## CdZr (1 1 0) (P4/nmm, #129), 8.7 Å film
DFT-HSE06 results
remark: doubtful: it includes the strain energy of another functional's geometry
surface energy per unit area: 1.39 J/m^2